{"compound": "Al7BN8", "space_group": "Cm", "system": "Cd on B's site, an ordered alloy", "method": "r2SCAN", "unpaired electrons (charge 0)": 1, "unpaired electrons (charge -1)": 0.0, "local moment on the Cd atom (charge 0, in its PAW sphere) [μB]": 0.05}